Compound  Space group  System  Theory  Remark  Result
La at the Hf site in amorphous HfO2 and amorphous SiO2 between TiN(001) electrodes with 1.7 additional O per nm²  -  5.9 Å from the electrode's outer plane at interface 1 (with the amorphous HfO2), in the amorphous HfO2, at a site bonded to 7 O, 8.6×10¹³ per cm²  HSE  one site in one model; includes another atom's leaving its site  charge state at the electrode's Fermi level -1 e; number of Bader electrons that the electrode gains from the defect -0.41; length of the La atom's shortest bond, to O 2.230 Å; Bader charge of the La atom 2.21 e
amorphous In-Ga-O with In:Ga = 2:1  -  In atom (bonded to 5 O; 3.45 Å from the defect) at interstitial H (charge -1; as H on metal; nearest metals In at 1.8 Å, In at 2.0 Å, In at 2.1 Å, Ga at 3.2 Å and In at 3.5 Å)  HSE06 on r2SCAN geometries  such values missed their lab check, which had only other elements; a learned potential made the glass; usually not the lowest form at this charge  quadrupole coupling C_Q of ¹¹⁵In -367 MHz
Mo(NH)I* → MoI* + NH* on the Mo/N-terminated β-Mo2N(001) surface  -  -  harmonic transition-state theory on r2SCAN+rVV10//rev-vdW-DF2  the same calculation in rev-vdW-DF2 missed its lab check on barriers; the program warned about an electronic state; a lower path, on which other bonds change too, may exist  log10 of the forward rate constant in s⁻¹ (200 °C) -1.4; log10 of the forward rate constant in s⁻¹ (300 °C) 1.0; log10 of the forward rate constant in s⁻¹ (400 °C) 2.7
an extra Sb atom in hydrogenated amorphous silicon carbide (SiC:H) with 42% H  -  charge 0, mean over cells  PBEsol on r2SCAN geometries  not checked against measurements; the glass is a bond-switching model; a lower path may be missing  barrier to migrate 10 Å from its lowest site 2.67 eV
SiHI2 on Si-terminated tetragonal MoSi2(112) with 14.5 preadsorbed F atoms per nm²  -  periodic surface cell of 1.24 square nanometres  rev-vdW-DF2  the surface itself rearranges; the layer rearranges into a higher form than its reference, and a lower one may exist; an adsorbed state may be short-lived; the layer has a lower arrangement that the search missed; may include a further rebuilding of the surface  shortest bond from adsorbate Si to surface Si 2.44 Å; longest I-Si bond length within the adsorbate 2.50 Å; Si-H bond length within the adsorbate 1.48 Å
homoepitaxial Cu adatom at a close-packed step of Cu(100), Ge solute atoms sitting in every other site of the step edge  -  -  transition-state theory on RPBE with r2SCAN+rVV10's prefactor  the same calculation in r2SCAN+rVV10 missed its lab check on barriers; the added element's arrangement is assumed  rate per path of hopping along the step's foot (25 °C) 1.1e+07 s⁻¹; rate per path of hopping along the step's foot (100 °C) 1.4e+08 s⁻¹; rate per path of hopping along the step's foot (250 °C) 2.6e+09 s⁻¹; rate per path of hopping along the step's foot (400 °C) 1.3e+10 s⁻¹
ZnO  -  Te_O center, overall spin moment 0 μB when the defect charge is +4, 1 μB when it is +3, metastable arrangement when it is +3  DD-r2SCAN  the same atoms are lower as another defect; one charge is never the lowest (negative U); an unsure charge correction  mass-weighted displacement ΔQ between the charge states (+4/+3) 9.00 amu^½ Å; largest displacement of an atom between the charge states (+4/+3) 0.80 Å
interstitial Sb in amorphous AlN  -  mean of per-cell minimum-energy sites  r2SCAN+rVV10 on r2SCAN geometries  not checked against measurements; a learned potential made the glass  transition level above valence band (+3/+2) 0.06 eV; transition level above valence band (+2/+1) 0.37 eV
the aqueous cleavage of the Si-O bond of Si(CH3)2-O in the ring Si(CH3)2O(SiH2O) (a cluster model of a low-k organosilicate) by water (helped by H3PO4)  -  3 further explicit waters, etchant at 1 mol/L, associative path  r2SCAN-D4/SMD//B3LYP-D4  this method missed its lab check; a structure keeps a stray imaginary mode  Gibbs energy of the product complex relative to the separated reactants (25 °C) -84.8 kJ/mol
HfZrO4  Pc  La on Zr's site next to Y on Hf's site, polar orthorhombic phase, Hf and Zr in alternate (001) planes, charge -1, spin 1/2, about C1 symmetry, nucleus: Y with 7 O at 2.19 to 2.31 Å, part of the defect, 4.5 Å from the atom with the most spin  PBEsol on HSE06 geometries  this charge is never the stable one  net spin on the atom (in its Voronoi cell) 0.000 electrons
wurtzite GaN with Li on 2.08% of the cation sites and Si on 4.17% of the cation sites  -  stress-free, one quasi-random Ga45Si2LiN48 cell  HSE06 on r2SCAN+rVV10 geometries  this method missed its lab check  calculated band gap (counting any defect levels) 2.87 eV
amorphous In-Zn-O with In:Zn = 1:3  -  O atom (bonded to 2 In and 1 Zn; 3.44 Å from the defect) at an O vacancy (charge 0; the missing O was bonded to 2 In and 1 Zn; nearest metals Zn at 1.2 Å, In at 1.9 Å, In at 2.1 Å, Zn at 3.2 Å and Zn at 3.4 Å)  r²SCAN  such values missed their lab check; a learned potential made the glass  quadrupole coupling C_Q of ¹⁷O 4.57 MHz; field-gradient asymmetry η 0.28
amorphous InGaZnO4  -  Ga atom (bonded to 4 O; 3.92 Å from the defect) at an O vacancy with one H 4.0 Å away (charge -1; as H on metal; the missing O was bonded to 1 In, 1 Ga and 1 Zn; the metals nearest to the vacant site are Ga at 1.4 Å, In at 1.7 Å, Zn at 2.2 Å, Zn at 3.3 Å and In at 3.5 Å)  HSE06 on r2SCAN geometries  such values missed their lab check; a learned potential made the glass; metals trap two of the electrons, and in HSE06 such forms are almost never as stable as charge +1  quadrupole coupling C_Q of ⁷¹Ga 22.7 MHz
GaSb (F-43m) at 6.25% S occupancy of the Sb site (1.1×10²¹ S atoms per cm³)  -  ordered doping with neutral centers, lattice parameters constrained to undoped r2SCAN+rVV10 values, excluding spin-orbit coupling  r²SCAN  not checked against measurements  shift on doping of the lowest level into which the conduction band edge splits -0.474 eV; spectral weight of the lowest level into which the conduction band edge splits 80 %; shift on doping of the second-lowest level into which the conduction band edge splits 0.832 eV; spectral weight of the second-lowest level into which the conduction band edge splits 12 %
gaseous AlCl3(NHMe2)  -  name: trichloro(dimethylamine)aluminium  G0W0@ωB97X-D3(BJ)//ωB97X-D3(BJ)  not checked against measurements  binding energy of occupied level 8 (counted from the highest, with levels of like energy grouped) 14.8 eV; binding energy of occupied level 9 (counted from the highest, with levels of like energy grouped) 15.0 eV; binding energy of occupied level 10 (counted from the highest, with levels of like energy grouped) 15.5 eV; binding energy of occupied level 11 (counted from the highest, with levels of like energy grouped) 16.9 eV; binding energy of occupied level 12 (counted from the highest, with levels of like energy grouped) 17.8 eV; binding energy of occupied level 13 (counted from the highest, with levels of like energy grouped) 18.8 eV
amorphous 1:2:1 indium-gallium-zinc oxide  -  O atom (bonded to 1 In, 1 Ga and 2 Zn; 3.00 Å from the defect) at an O vacancy (charge 0; the missing O was bonded to 2 In and 1 Ga; nearest metals Zn at 1.5 Å, Ga at 1.8 Å, In at 2.2 Å, In at 2.4 Å and In at 3.7 Å)  HSE06 on r2SCAN geometries  such values missed their lab check; a learned potential made the glass  quadrupole coupling C_Q of ¹⁷O 3.29 MHz
CaMgSi2O6 with an amorphous structure  -  reaction Si-O + HF → Si-F + H-O of one molecule with one Si-O bond, at one 1.6 Å bond picked for a low transition state, with the attacked Si bonded to 4 O, and the leaving O to 1 Si and 2 Ca at angles of 94° and 134° to the bond, at the transition state  r2SCAN+rVV10  a learned potential made the glass; other bonds change too; the attacked bond doesn't fully break  Bader charge of the attacked Si 3.22 e; Bader charge of the leaving O -1.51 e; Bader charge of the molecule's F -0.85 e; Bader charge of the transferred H 0.67 e
Langmuir–Hinshelwood step MoF6* + B* → MoF5* + BF* on the (110) surface of Mo precovered with 23.2 B per nm²  -  periodic surface cell of 1.12 square nanometres  RPBE//rev-vdW-DF2  the path's real top is probably higher; only an estimate, as no saddle converged; the top lies below the separated reactants or products  activation barrier from the separately adsorbed reactants -0.06 eV
GaP  -  Cr_Ga center, charge 0, spin 3/2, about C3v symmetry, nucleus: Cr with 4 P at 2.36 to 2.38 Å, part of the defect and with the most spin  HSE  transition-metal guests' couplings missed their lab check; the orbital term is left out, and may be large  principal ⁵³Cr hyperfine value (smallest in size) 4.46 MHz; principal ⁵³Cr hyperfine value (middle in size) 17.7 MHz; principal ⁵³Cr hyperfine value (largest in size) 17.7 MHz; core-polarization part of the isotropic ⁵³Cr hyperfine coupling 58.9 MHz
the gas-phase oxidative addition Pt(CH2CHCH2)2 + SiH4 → PtH(CH2CHCH2)2(SiH3)  -  -  transition-state theory with Eckart tunneling on PBE0-D3(BJ)//ωB97X-D3(BJ)  the same calculation in ωB97M-V missed its lab check on rates; may be far slower at low pressure  log10 of the rate constant in cm³ molecule⁻¹ s⁻¹ (100 °C, high-pressure limit) -17.3; log10 of the rate constant in cm³ molecule⁻¹ s⁻¹ (200 °C, high-pressure limit) -16.4; log10 of the rate constant in cm³ molecule⁻¹ s⁻¹ (300 °C, high-pressure limit) -15.7; log10 of the rate constant in cm³ molecule⁻¹ s⁻¹ (400 °C, high-pressure limit) -15.2
ZrN  Fm-3m  O migration by the interstitial mechanism, under 1 bar of O2, as if the solution stayed dilute and no compound formed  RPBE + harmonic transition-state theory on rescaled r2SCAN geometries and vibrations  not checked against measurements  log10 of the permeability in atoms/(m s) (100 °C) -9.4; log10 of the permeability in atoms/(m s) (400 °C) 2.9; log10 of the permeability in atoms/(m s) (800 °C) 8.6
non-crystalline SiO2 bearing 4.1 fluorine atoms per nm²  -  etch step (*O)SiF3 + HF(g) + NH3(g) → *OH + NH3(g) + SiF4(g) (HF breaking the last Si-O back bond, with NH3 as the proton's relay; once the site has reacted with 2 HF), surface Si with pre-reaction bonds to F of 1.56, 1.57 and 1.57 Å and to O of 1.60 Å, of which the 1.60 Å one breaks, lateral cell area 1.45 nm²  r2SCAN+rVV10  one patch of a glass that a learned potential made; one site of one small amorphous model; the surface is metastable, as it has a lower form  length of the new O-H bond in the product 0.97 Å
glassy Ga2O3  -  O atom (bonded to 4 Ga; 3.53 Å from the defect) at an O vacancy with one H 2.9 Å away (charge -1; as H on metal; the missing O was bonded to 3 Ga; the metals nearest to the vacant site are Ga at 1.3 Å, Ga at 1.6 Å, Ga at 2.6 Å, Ga at 3.5 Å and Ga at 3.5 Å)  r²SCAN  such values missed their lab check; a learned potential made the glass; metals trap two of the electrons  quadrupole coupling C_Q of ¹⁷O 2.89 MHz; field-gradient asymmetry η 0.53
hydrogen atom adsorbed on Al/Rh-terminated RhAl (110) at an AlCl precoverage of 5.9 per nm²  -  periodic surface cell of 1.01 square nanometres  r2SCAN+rVV10//rev-vdW-DF2  the same calculation in rev-vdW-DF2 missed its lab check on clean surfaces  formation energy (against H2(g)) -0.13 eV; change in adsorption energy from the clean surface (positive if weaker) 0.47 eV